Computed values

fluorinated monoclinic HfO2(-111), with 18.3 F per nm², C atom (bonded to 3 H and C; 1.9 Å above the adsorbate-free surface's top heavy atom) of intact adsorbed ZnEt2, coverage 0.76 per nm²
functional: r²SCAN ΔSCF on r²SCAN+rVV10 geometries
remark: its lab check passed, but had no case like this; the surface is metastable, as it has a lower form; a bond of the surface opens
C 1s BE (vs. E_vac of the adsorbate-free surface, one-point calibration to experiment): 289.84 eV

(101) surface of α-cristobalite SiO₂ with a single-silanol density of 4.9 nm⁻², C atom (in a molecule with no bond to the surface; bonded to 3 H and C; one of 3 alike) of intact adsorbed AsEt3, adsorbate coverage of 0.61 per nm²
functional: HSE06 ΔSCF on r²SCAN+rVV10 geometries
remark: its lab check passed, but had no case like this
C 1s BE (vs. E_vac of the adsorbate-free surface, one-point calibration to experiment): 290.15 eV

Ru(0001) with a quarter monolayer of atomic oxygen adsorbed at hcp hollows in a (2×2) arrangement, C atom (bonded to 2 F, and to 2 Ru of the surface) of intact adsorbed CF2, adsorbate coverage of 0.99 per nm²
functional: RPBE ΔSCF on r²SCAN+rVV10 geometries
remark: its lab check passed, but had no case like this; at best metastable, as a reacted form is lower
C 1s binding energy (referenced to the Fermi level, calibrated to one measured line): 286.72 eV